First-principles data

At the r²SCAN+rVV10 level, amorphous tantalum germanium silicon niobium oxide (Ge/(Ta+Ge+Si+Nb) = 0.3, Si/(Ta+Ge+Si+Nb) = 0.24, Nb/(Ta+Ge+Si+Nb) = 0.15) (remark: a learned potential made the glass) shows a mass per unit volume of 4.605 g/cm³, a Young's modulus of 62.6 GPa, a mean number of nearest neighbours around a cation of 4.69, a mean nearest-neighbour bond distance of 1.827 Å and a per-atom formation energy of -2.61 eV per atom.
At the r²SCAN+rVV10 level, amorphous Al40Sn40In20 oxide (remark: a learned potential made the glass) shows a mass per unit volume of 5.501 g/cm³, a Young's modulus of 137 GPa, a mean number of nearest neighbours around a cation of 5.34, a mean nearest-neighbour bond distance of 1.998 Å and a per-atom formation energy of -2.29 eV per atom.
According to a learned potential, amorphous Si oxynitride with 17% N has a density (d) of 2.400 g/cm³, an atomic number density of 72.16 atoms/nm³ and a mean cation co-ordination number of 3.996.
According to DFT (r2SCAN), amorphous Fe-Co-Nb-P alloy (18 at.% Co, 16 at.% Nb and 7 at.% P, balance Fe) (remark: a learned potential made the glass) has a mass per unit volume of 7.929 g/cm³, a ⟨CN⟩ of 12.6, a mean nearest-neighbour bond distance of 2.634 Å and a per-atom formation energy of 0.00898 eV per atom.
At the r²SCAN+rVV10 level, a-SiLaZrAlON (22.2 at.% Si, 6.9 at.% La, 5.8 at.% Zr, 3.5 at.% Al, 41.9 at.% O and 19.7 at.% N) (remark: a learned potential made the glass) shows a mass per unit volume of 4.046 g/cm³, a Young's modulus of 109 GPa, a mean number of nearest neighbours around a cation of 4.90, a mean nearest-neighbour bond distance of 2.010 Å and a per-atom formation energy of -2.60 eV per atom.
According to r²SCAN+rVV10, amorphous Ge28S43Te22Se7 (remark: a learned potential made the glass) has a mass per unit volume of 3.734 g/cm³, a Young's modulus of 16.9 GPa, a ⟨CN⟩ of 2.57, a mean nearest-neighbour bond distance of 2.357 Å and a per-atom formation energy of -0.185 eV per atom.
According to r²SCAN+rVV10, amorphous Hf58Zr25Al12Sc5 oxide (remark: a learned potential made the glass) has a mass per unit volume of 7.592 g/cm³, a Young's modulus of 137 GPa, a mean number of nearest neighbours around a cation of 6.15, a mean nearest-neighbour bond distance of 2.084 Å and a per-atom formation energy of -3.65 eV per atom.
According to DFT (r2SCAN), amorphous Co59Fe31B10 (remark: a learned potential made the glass) has a mass per unit volume of 8.218 g/cm³, a ⟨CN⟩ of 12.4, a mean nearest-neighbour bond distance of 2.486 Å and a per-atom formation energy of 0.0516 eV per atom.
According to r²SCAN+rVV10, a-HfZrON (20.8 at.% Hf, 15.1 at.% Zr, 48.7 at.% O and 15.4 at.% N) (remark: a learned potential made the glass) has a mass per unit volume of 8.062 g/cm³, a Young's modulus of 156 GPa, a mean number of nearest neighbours around a cation of 6.19, a mean nearest-neighbour bond distance of 2.134 Å and a per-atom formation energy of -3.19 eV per atom.
According to r²SCAN+rVV10, amorphous Hf53Si27Al20 oxide (remark: a learned potential made the glass) has a mass per unit volume of 6.368 g/cm³, a Young's modulus of 123 GPa, a mean number of nearest neighbours around a cation of 5.29, a mean nearest-neighbour bond distance of 1.953 Å and a per-atom formation energy of -3.39 eV per atom.
At the DFT (r2SCAN) level, amorphous Co-Fe-Y alloy (37 at.% Fe and 17 at.% Y, balance Co) (remark: a learned potential made the glass) shows a mass per unit volume of 7.170 g/cm³, a ⟨CN⟩ of 12.3, a mean nearest-neighbour bond distance of 2.722 Å and a per-atom formation energy of 0.0327 eV per atom.
At the a learned potential level, a-SiMgON (33.7 at.% Si, 3.7 at.% Mg, 45.7 at.% O and 16.9 at.% N) shows a density (d) of 2.553 g/cm³, an atomic number density of 76.72 atoms/nm³ and a mean cation co-ordination number of 4.071.
At the r²SCAN+rVV10 level, amorphous hafnium aluminum oxide (Al/(Hf+Al) = 0.44) (remark: a learned potential made the glass) shows a mass per unit volume of 7.321 g/cm³, a Young's modulus of 157 GPa, a mean number of nearest neighbours around a cation of 5.69, a mean nearest-neighbour bond distance of 2.001 Å and a per-atom formation energy of -3.52 eV per atom.
According to DFT (r2SCAN), amorphous Fe34B28Co23Si15 (remark: a learned potential made the glass) has a mass per unit volume of 6.864 g/cm³, a ⟨CN⟩ of 11.6, a mean nearest-neighbour bond distance of 2.377 Å and a per-atom formation energy of -0.0698 eV per atom.
At the r²SCAN+rVV10 level, amorphous aluminum magnesium phosphorus silicon oxide (Mg/(Al+Mg+P+Si) = 0.17, P/(Al+Mg+P+Si) = 0.14, Si/(Al+Mg+P+Si) = 0.08) (remark: a learned potential made the glass) shows a mass per unit volume of 2.984 g/cm³, a Young's modulus of 120 GPa, a mean number of nearest neighbours around a cation of 4.50, a mean nearest-neighbour bond distance of 1.805 Å and a per-atom formation energy of -3.05 eV per atom.
At the r²SCAN+rVV10 level, amorphous Ge50Si50 oxide (remark: a learned potential made the glass) shows a mass per unit volume of 2.931 g/cm³, a Young's modulus of 55.8 GPa, a mean number of nearest neighbours around a cation of 4.02, a mean nearest-neighbour bond distance of 1.685 Å and a per-atom formation energy of -2.34 eV per atom.
At the r²SCAN+rVV10 level, a-IGTO (Sn:Ga:In = 53:25:22) (remark: a learned potential made the glass) shows a mass per unit volume of 6.358 g/cm³, a Young's modulus of 122 GPa, a mean number of nearest neighbours around a cation of 5.58, a mean nearest-neighbour bond distance of 2.053 Å and a per-atom formation energy of -1.81 eV per atom.
At the r²SCAN+rVV10 level, a-Te-Si-Ge (37 at.% Si and 10 at.% Ge, balance Te) (remark: a learned potential made the glass) shows a mass per unit volume of 4.357 g/cm³, a Young's modulus of 24.8 GPa, a ⟨CN⟩ of 2.94, a mean nearest-neighbour bond distance of 2.533 Å and a per-atom formation energy of 0.0507 eV per atom.
At the r²SCAN+rVV10 level, amorphous indium germanium tin silicon oxide (Ge/(In+Ge+Sn+Si) = 0.22, Sn/(In+Ge+Sn+Si) = 0.13, Si/(In+Ge+Sn+Si) = 0.08) (remark: a learned potential made the glass) shows a mass per unit volume of 5.951 g/cm³, a Young's modulus of 100 GPa, a mean number of nearest neighbours around a cation of 5.29, a mean nearest-neighbour bond distance of 2.047 Å and a per-atom formation energy of -1.87 eV per atom.
At the r²SCAN+rVV10 level, a-Nb-Ta-O (cation ratio Nb:Ta = 50:50) (remark: a learned potential made the glass) shows a mass per unit volume of 5.816 g/cm³, a Young's modulus of 83.5 GPa, a mean number of nearest neighbours around a cation of 5.69, a mean nearest-neighbour bond distance of 1.958 Å and a per-atom formation energy of -2.93 eV per atom.
At the r²SCAN+rVV10 level, amorphous silicon barium oxide (Ba/(Si+Ba) = 0.27) (remark: a learned potential made the glass) shows a mass per unit volume of 3.343 g/cm³, a Young's modulus of 54.6 GPa, a mean number of nearest neighbours around a cation of 4.92, a mean nearest-neighbour bond distance of 2.110 Å and a per-atom formation energy of -3.10 eV per atom.
According to r²SCAN+rVV10, amorphous aluminum titanium hafnium silicon oxide (Ti/(Al+Ti+Hf+Si) = 0.3, Hf/(Al+Ti+Hf+Si) = 0.15, Si/(Al+Ti+Hf+Si) = 0.08) (remark: a learned potential made the glass) has a mass per unit volume of 4.498 g/cm³, a Young's modulus of 148 GPa, a mean number of nearest neighbours around a cation of 5.23, a mean nearest-neighbour bond distance of 1.903 Å and a per-atom formation energy of -3.30 eV per atom.
At the r²SCAN+rVV10 level, a-Te-Se-Ge (33 at.% Se and 18 at.% Ge, balance Te) (remark: a learned potential made the glass) shows a mass per unit volume of 4.975 g/cm³, a Young's modulus of 16.7 GPa, a ⟨CN⟩ of 2.46, a mean nearest-neighbour bond distance of 2.577 Å and a per-atom formation energy of -0.0264 eV per atom.
According to r²SCAN+rVV10, a-Se-Sb-Ag (7 at.% Sb and 5 at.% Ag, balance Se) (remark: a learned potential made the glass) has a mass per unit volume of 4.687 g/cm³, a Young's modulus of 16.4 GPa, a mean nearest-neighbour bond distance of 2.479 Å and a per-atom formation energy of 0.0482 eV per atom.